When the •Si≡Si3 defect near the HfSiO<sub>4</sub>/Si(001) interface (0.5 Å into the Si from interface 2, the lower (001) face of Si against HfSiO4, total charge 0, reaction: Si-F + H2O → Si-OH + HF) is calculated with r2SCAN+rVV10 (remark: one path at one site in one model; an end point may not be fully relaxed; not checked against measurements), the E<sub>IS</sub> − [E(neutral passivated site) + E(H<sub>2</sub>O, gas)] is -0.36 eV, the transition-state energy relative to the isolated neutral passivated site and gas-phase H<sub>2</sub>O is 0.22 eV and the E<sub>final</sub> − [E(isolated neutral passivated site) + E(H<sub>2</sub>O, gas)] is -0.38 eV.